Simulation summary

strontium titanium oxide (SrTiO3) (Pm-3m), cubic perovskite structure, in tension along [110], other stresses relaxed / r2SCAN meta-GGA (remark: in r2SCAN the structure is unstable, or nearly so, even before it's strained; run without spin, though a magnetic state lies lower at the highest stress) / distance between the Sr-O neighbours that the load stretches most (at 27.5% tensile strain): 3.522 Å / distance between the Sr-O neighbours that the load stretches most (at 30% tensile strain): 3.591 Å / distance between the Sr-O neighbours that the load stretches most (at 32.5% tensile strain): 3.660 Å / distance between the Sr-O neighbours that the load stretches most (at 35% tensile strain): 3.729 Å / distance between the Sr-O neighbours that the load stretches most (at 37.5% tensile strain): 3.798 Å / distance between the Sr-O neighbours that the load stretches most (at 40% tensile strain): 3.867 Å